Computed values

crystal, space group, system, theory, remark, result
Rh2O3(II)-type alumina, -, "nickel dopant on an aluminum site, 1 in 16", r²SCAN+rVV10, -, total spin magnetic moment of the cell 1 μB; largest on-site spin moment 0.862 μB
orthorhombic-II hafnium oxide, -, "manganese dopant on a hafnium site, 1 in 8", r²SCAN+rVV10, -, total spin magnetic moment of the cell 3 μB
rhombohedral CaNi4O8, R-3m, "nitrogen dopant on an oxygen site (site 1 of 2), 1 in 16", r²SCAN+rVV10, -, total spin magnetic moment of the cell 3 μB; largest on-site spin moment 1.637 μB
rhombohedral Ba2PrSbO6, R-3, "neutral barium-on-praseodymium antisite, 40-atom cell", r2SCAN, -, total spin magnetic moment of the cell 5 μB; largest on-site spin moment 1.595 μB
Al7N2As5, Cm, "Si substituting for As (site 3 of 3), 1 in 10", HSE06, doubtful, total spin magnetic moment of the cell 0.000 μB; largest on-site spin moment 0.056 μB
CdHgTe2, P3m1, "neutral Cd-on-Te antisite (site 6 of 6), 36-atom cell", PBEsol, doubtful, total spin magnetic moment of the cell 0.433 μB; largest on-site spin moment 0.048 μB
monoclinic cobalt pyrophosphate, P2_1/c, "neutral missing oxygen atom (site 4 of 4), 44-atom cell", AM05, not the ground state, total spin magnetic moment of the cell 24 μB; largest on-site spin moment 2.636 μB
monoclinic Sr2Bi2O5, P2_1/m, "germanium dopant on a bismuth site (site 2 of 2), 1 in 8", optPBE-vdW, -, total spin magnetic moment of the cell 1 μB; largest on-site spin moment 0.233 μB
trigonal Hf3V2Se9Te, P3m1, "niobium dopant on a vanadium site (next to 6 Se), 1 in 6", HSE03, -, total spin magnetic moment of the cell 7.406 μB; largest on-site spin moment 1.858 μB
orthorhombic copper metasilicate, Pmma, "boron dopant on a copper site, 1 in 8", r²SCAN+rVV10, not the ground state, total spin magnetic moment of the cell 6 μB; largest on-site spin moment 0.709 μB
cubic Ca6PtO8, Fm-3m, "neutral interstitial lithium atom, 30-atom cell", r2SCAN, -, total spin magnetic moment of the cell 0.999 μB; largest on-site spin moment 0.546 μB; median photon energy hν for optical transitions 7.791 eV
β-indium monoselenide, -, "tantalum dopant on a selenium site, 1 in 16", BEEF-vdW, "doubtful: the moment doesn't fit the electron count, so bands are partly filled on this k-mesh", total spin magnetic moment of the cell 0.900 μB; largest on-site spin moment 0.399 μB
2H-ScCuO2, -, "mercury dopant on a copper site, 1 in 8", r²SCAN+rVV10, -, total spin magnetic moment of the cell 1 μB; largest on-site spin moment 0.132 μB
orthorhombic strontium orthogermanate, Fddd, "indium dopant on a germanium site, 1 in 4", r2SCAN, -, total spin magnetic moment of the cell 1 μB; largest on-site spin moment 0.198 μB
rhombohedral Sn2GeSi3N8, R3m, "neutral missing tin atom (4-fold site), 28-atom cell", LDA, -, total spin magnetic moment of the cell 2.005 μB; largest on-site spin moment 0.738 μB
zinc-blende ZnS, F-43m, "rhodium dopant on a zinc site, 3.7% Rh", r2SCAN, -, total spin magnetic moment of the cell 3 μB; largest on-site spin moment 1.730 μB
rock-salt barium oxide, -, "cerium dopant on a barium site, 25% Ce", WC, "doubtful: the moment doesn't fit the electron count, so bands are partly filled on this k-mesh", total spin magnetic moment of the cell 1.373 μB; largest on-site spin moment 0.928 μB
GaAlB2N4, P3m1, "Pb substituting for Ga (site 2 of 2), 25% Pb", r2SCAN, doubtful, total spin magnetic moment of the cell 0.416 μB; largest on-site spin moment 0.122 μB
In2Ga5As6Sb, Imm2, "neutral As vacancy (site 2 of 6), 28-atom cell", PBEsol, doubtful, total spin magnetic moment of the cell 0.129 μB; largest on-site spin moment 0.022 μB
Ge3N4, P31c, "Li substituting for Ge (site 1 of 2), 1 in 12", r2SCAN, -, total spin magnetic moment of the cell 3 μB; largest on-site spin moment 0.636 μB
SiSSe, Cmmm, "Sb substituting for Si, 1 in 8", LDA, doubtful, total spin magnetic moment of the cell 0.001 μB; largest on-site spin moment 0.000 μB
Mn4N, Pm-3m, "Bi substituting for Mn (12-fold site), 3.12% Bi", HSE06, doubtful, total spin magnetic moment of the cell 31.47 μB; largest on-site spin moment 3.931 μB
α-silicon nitride, P31c, "indium dopant on a silicon site (site 2 of 2), 1 in 12", DD-RSH-CAM, -, total spin magnetic moment of the cell 1 μB; largest on-site spin moment 0.271 μB
hexagonal YH2Cl, P6/mmm, "selenium dopant on a chlorine site, 25% Se", WC, doubtful, total spin magnetic moment of the cell 0.440 μB; largest on-site spin moment 0.226 μB